Task: estimate the GGA-PBEsol result for Mn3AsCl2Br (Pm) (-1% biaxial strain in the (010) plane).
Answer: longest distance from As to its first shell of neighbours 2.463 Å

Task: estimate the HSE result for Ga$_{4}$AlAs$_{2}$Sb$_{3}$ (Imm2, no. 44) ((100) biaxial strain, ε = -1%).
Answer: longest distance from As to its first shell of neighbours 2.508 Å and strain normal to the (100) plane 0.541 %

Q: What does GGA-PBEsol give for In$_{3}$GaAs$_{4}$ (Amm2, no. 38) ((001) biaxial strain, ε = +1.5%)?
A: The longest distance from As to its first shell of neighbours is 2.704 Å and the strain normal to the (001) plane is -1.435 %.

Task: estimate the HSE result for B$_{2}$SbAs (Cm, no. 8) (+1% [100] uniaxial strain).
Answer: longest distance from As to its first shell of neighbours 2.178 Å and mean transverse strain -0.149 %

Q: What does HSE give for Fe$_{3}$As$_{2}$O$_{8}$ (P$\bar{1}$, no. 2)?
A: The longest distance from As to its first shell of neighbours is 1.701 Å.

Task: estimate the HSE result for K$_{2}$SiAsP (Ima2, no. 46) (-2.4% [001] uniaxial strain).
Answer: longest distance from As to its first shell of neighbours 2.371 Å and mean transverse strain 0.523 %

Q: What does r²SCAN give for In3Ga2As5 (C2) (-1.2% biaxial strain in the (100) plane)?
A: The longest distance from As to its first shell of neighbours is 2.633 Å and the strain normal to the (100) plane is 1.065 %.

Q: What does HSE give for Cs$_{4}$Au$_{2}$AsP (Amm2, no. 38) (-1.6% [100] uniaxial strain)?
A: The longest distance from As to its first shell of neighbours is 2.512 Å.

Task: estimate the r²SCAN result for In$_{3}$As$_{2}$Sb (Immm, no. 71) ((001) biaxial strain, ε = +2%).
Answer: longest distance from As to its first shell of neighbours 2.991 Å and strain normal to the (001) plane -1.901 %

Q: What does r²SCAN+D3(BJ) give for AsO$_{2}$ (Pmna, no. 53) (at 1.5 gigapascals)?
A: The longest distance from As to its first shell of neighbours is 1.818 Å and the change in volume is -2.211 %.

Q: What does r²SCAN give for Ga$_{6}$AlN$_{3}$As$_{4}$ (Imm2, no. 44)?
A: The longest distance from As to its first shell of neighbours is 2.390 Å.

Q: What does r²SCAN give for In$_{4}$PAsSb$_{2}$ (Aem2, no. 39) (at 0.5 gigapascals)?
A: The longest distance from As to its first shell of neighbours is 2.657 Å and the change in volume is -0.942 %.

Task: estimate the r²SCAN result for Ba$_{3}$BiAs$_{4}$ (Immm, no. 71).
Answer: longest distance from As to its first shell of neighbours 2.448 Å

Q: What does r²SCAN give for Ga$_{7}$N$_{3}$As$_{3}$Sb (Imm2, no. 44)?
A: The longest distance from As to its first shell of neighbours is 2.393 Å.

Task: estimate the r²SCAN result for WAs$_{2}$ (C2/m, no. 12) ((001) biaxial strain, ε = +1.6%).
Answer: longest distance from As to its first shell of neighbours 3.002 Å and strain normal to the (001) plane -1.057 %

Task: estimate the r²SCAN result for Nb$_{2}$AsP (Cm, no. 8) (-1.5% [001] uniaxial strain).
Answer: longest distance from As to its first shell of neighbours 2.622 Å and mean transverse strain 0.485 %